Computed values

| Compound | Symmetry | Case | Method | Remark | Result |
|---|---|---|---|---|---|
| Zr5RuFe4 | P4/mmm | (101) surface, 12.4 Å film | PET-OMat-S (machine-learned potential) | - | E_surf 2.2 J m⁻² |
| Cr₂O₃ | Immm | (010)-oriented surface, slab thickness = 5.8 Å | rigid-ion Morse (force field) | not the ground state | E_surf 2.7 J m⁻² |
| La₃Ru | Pnma | platinum incorporated on the ruthenium sublattice, 1 out of 8 | HSE12 | - | near-Fermi-level density of states (DOS, window half-width ≈ 0.4 eV) 0.768 states/eV per atom |
| Al7P4As2Sb | R3m | neutral P vacancy (site 3 of 4), 56-atom cell, from the pure elements | LDA | doubtful: it includes the strain energy of another functional's geometry | formation energy E_f 4.0 eV |